Calculated properties

According to r2SCAN with independent particles and G0W0's gap, Sn16O31 in Fmm2 (gap: G0W0, wavelength: 589, thickness: 500) has a spread in the absorption edge across light polarizations of 0.02 eV, an abs. coeff. (589 nm) of 0.00 per μm, a theoretical maximum solar cell efficiency for a film 500 nm thick of 8.3 % and an IPA optical dielectric constant of 4.38.

At the HSE level, Sb3BO6 in P2_1, monoclinic shows a calculated min. direct gap of 4.42 eV, a bandgap calculated with spin–orbit coupling (SOC) of 4.39 eV, a density of 3.54 g/cm^3 and an E_compound − E_competing phases of 32 meV per atom.

According to Boltzmann equation in r2SCAN, KLi2Ba4Fe2H15 in P-3m1, trigonal (temperature: 300) has an average lattice thermal conductivity at 300 K from the Boltzmann transport equation with r2SCAN of 4.20 W m⁻¹ K⁻¹, a smallest principal value of the lattice thermal conductivity tensor at 300 K calculated with the r²SCAN functional of 2.82 W m⁻¹ K⁻¹, a κ_ph anisotropy (most conductive over least conductive direction) at T = 300 K in r2SCAN of 1.7, a mean relative phonon linewidth at 300 K (r2SCAN) of 2.2 % and a relative coherence contribution to the lattice thermal conductivity at 300 K (BTE, r2SCAN) of 4.02 %.

At the r²SCAN level, Co2NiGe6 in P-3m1, trigonal shows a net magnetic moment μ of 0.00 μ_B/atom.